First-principles data

a (001)-oriented calcium magnesium silicide surface (Pnma, #62) (4.1 Å film) was studied in PBE, where its electron affinity equals 2.14 eV.
a (0001)-oriented beta-germanium nitride surface (P6$_{3}$/m, #176) (7.8 Å film) was studied in LDA, where its electron affinity equals 5.68 eV.
Within LDA, a (100)-oriented ScIn$_{2}$N$_{3}$ surface (Cmc2$_{1}$, #36) (10.7 Å film) is found to have an electron affinity of 4.62 eV.
Within WC, a (100)-oriented Ga$_{2}$AlAsSb$_{2}$ surface (Imm2, #44) (6.4 Å film) is found to have an electron affinity of 4.61 eV.
The (11-20) surface of AlGaN2 (P3m1) (7.9 Å film) was studied in PBE, where its electron affinity equals 3.49 eV.
A sheet of WMoSe3Te (C2/m) (1 layer) was studied in r2SCAN (remark: doubtful), where its electron affinity equals 4.07 eV.
a (001)-oriented baddeleyite-type hafnium oxide surface (10.6 Å film) was studied in HSE06@PBE, where its electron affinity equals 2.35 eV. When HfO2 (phase not stated) is measured, the electron affinity is 2.5 eV.
Within HSE06@PBE, the (0001) surface of corundum-type In2O3 (R-3c) (9.8 Å film) is found to have an electron affinity of 4.98 eV. Experimentally, In2O3 (Ia-3) has an electron affinity of 4.45 eV.
Within HSEsol, a (11$\bar{2}$0)-oriented Al$_{3}$PAs$_{2}$ surface (P3m1, #156) (10.0 Å film) is found to have an electron affinity of 4.48 eV.
An ultrathin sheet of GeSSe (P2/m, #10) (2 layers) was studied in r2SCAN, where its electron affinity equals 5.85 eV.
Iodine substituting for selenium (site 1 of 3) in a sheet of antimony selenide (8.33% I) was studied in WC (remark: doubtful), where its electron affinity equals 4.31 eV.
Within revTPSS, an ultrathin sheet of ZrSn$_{3}$Se$_{8}$ (P$\bar{3}$m1, #164) (2 layers) is found to have an electron affinity of 5.78 eV.
A sheet of Bi2Br3Cl3 was studied in WC (remark: doubtful), where its electron affinity equals 4.43 eV.
a (010)-oriented orthorhombic magnesium silicon nitride surface (Pna2$_{1}$, #33) (12.9 Å film) was studied in AM05, where its electron affinity equals 2.16 eV.
Within PBE, a (100)-oriented scandium oxide surface (C2/m, #12) (5.6 Å film) is found to have an electron affinity of 2.33 eV.
Within PBE+D4, a (11$\bar{2}$0)-oriented HgCd$_{2}$S$_{2}$Se surface (P3m1, #156) (4.2 Å film) is found to have an electron affinity of 3.92 eV.